First-principles data

PBE+D3(BJ) gives NbMoS2Se2 (space group P3m1) a formation energy of -0.9 eV/atom.

PBE+D3(BJ) gives HfPtTe4 (space group P2/m, no. 10) a lowest optical phonon at the zone centre (negative if imaginary) of -80.05 cm⁻¹.

DFT-r2SCAN gives YScAl4N6 (space group Cm) a volume of 12 Å³/atom.

rev-vdW-DF2 predicts that Te3O5Se4 (space group Amm2) has a volume of 23 Å³/atom.

rVV10 gives Sc3RuIr2P3 (space group Amm2, no. 38) (+1% (010) biaxial strain) a calculated band gap of 0.0 eV.

DFT (LDA) gives Fe3AuZn2 (space group P-3m1, no. 164) a density of states within about 0.2 eV of the Fermi level of 0.680 states/eV per atom, a spin polarisation near the Fermi level of -40.87 % and a largest spin moment on one atom of 2.324 μB.

PET-OMat-S (machine-learned potential) gives Sc3InAlN5 (space group R3m, no. 160) (+1.2% (0001) biaxial strain) an energy relative to the unstrained cell of 4.507 meV/atom and a mean in-plane stress, positive in tension of 5.270 GPa.

vdW-DF-cx predicts that GeSi9 (space group I-4m2, no. 119) (remark: doubtful: it includes the strain energy of another functional's geometry) has a formation energy of 0.0 eV/atom.

DFT-PBE gives KBiTe2 (space group R-3m) (-0.8% biaxial strain in the (0001) plane) a calculated band gap of 1.1 eV.

DFT-PBEsol predicts that InH2F (space group P4/mmm) has a volume of 15 Å³/atom.

DFT-PBEsol gives Ru3Pt (space group P-6m2, no. 187) (-1.5% (0001) biaxial strain) a lattice constant a of 2.667 Å, a lattice constant c of 17.51 Å, a density of 15.34 g/cm³, a mean distance to the nearest neighbour of 2.621 Å, a shortest distance from Pt to its first shell of neighbours of 2.667 Å and a longest distance from Pt to its first shell of neighbours of 2.764 Å.

HSE06@PBE predicts that MoSTe (space group Pm, no. 6) has a calculated smallest direct gap of 1.091 eV.

DFT-PBEsol gives tetragonal BaC2 (space group I4/mmm) a calculated band gap of 1.4 eV.

PBE+D3(BJ) gives ZnTiO2Cl2 (space group Pmm2, no. 25) a volume of 17 Å³/atom.

PET-OMAD-S+D3(BJ) (machine-learned potential) predicts that Mo2SSe2Te (space group Cm, no. 8) (uniaxial [001] strain of +2.4%, laterally clamped) has an energy relative to the unstrained cell of 6.076 meV/atom and a uniaxial stress, positive in tension of 4.087 GPa.

DFT (LDA) gives silicon carbide (SiC) (space group P3m1, no. 156) a formation energy of 0.5 eV/atom. As measured, SiC (phase not stated) has a formation enthalpy of -0.325 eV/atom (298 K).

DFT (LDA) predicts that Ba2ZrSnO6 (space group Fm-3m, no. 225) (remark: without LO-TO splitting) has a highest zone-center phonon frequency of 786 cm-1.

DFT-PBE predicts that zinc metatitanate (ZnTiO3) (space group Pna21, no. 33) (+3% (001) biaxial strain, out-of-plane dimension fixed) (remark: doubtful) has a shortest distance from Zn to its first shell of neighbours of 2.001 Å and a longest distance from Zn to its first shell of neighbours of 2.138 Å.

rev-vdW-DF2 predicts that P-copper tungsten sulfide (-3% (001) biaxial strain) has a volume of 21 Å³/atom.

SevenNet-0 (machine-learned potential) predicts that Ge2STe (space group Cm, no. 8) ([100] axis strained uniaxially by -1.2%) (remark: doubtful: it relaxed to a cell whose proportions differ from the given one's by over 8%) has an energy relative to the unstrained cell of 0.299 meV/atom and a uniaxial stress, positive in tension of -0.184 GPa.

PBE+U gives ilmenite nickel titanium oxide (space group R-3, no. 148) a formation energy of -2.6 eV/atom. In the lab, it shows a formation enthalpy of -287.35 kcal/mol (298 K).

DFT-PBEsol predicts that Sc2V2PtCu (space group P4/mmm, no. 123) (under 12 GPa) has a density of states within about 0.2 eV of the Fermi level of 0.869 states/eV per atom.

PET-OMat-S (machine-learned potential) predicts that AuGa8Sb (space group C222) has a formation energy of 0.0 eV/atom.

DFT-HSE06 gives W2MoSi6 (space group C222, no. 21) (under 10 GPa) a calculated band gap of 0.3 eV.